Computed values

compound & symmetry & theory & ratio of the second-largest to the largest principal plasma energy & solar absorptance of a flat surface [%] & T_vis (daylight, 10 nm thick film) [%] & localized surface plasmon resonance quality factor −ε_1/ε_2 at 633 nm & power reflection coefficient at 633 nm [%] & reflectance difference between polarizations at 633 nm [points] \\
\hline
ThMg & Pm-3m & DFT (r2SCAN) & 1 & 33 & 16 & 0.46 & 70 & 0 \\